Formula & Space group & Method & Computed largest energy gap near the Fermi level [eV] & Computed gap between the highest occupied and lowest unoccupied levels [eV] \\
\hline
Tl$_{3}$Cs$_{2}$Br$_{5}$ & C2/m, #12 & DFT-HSE06 & 3.709 & 3.709 \\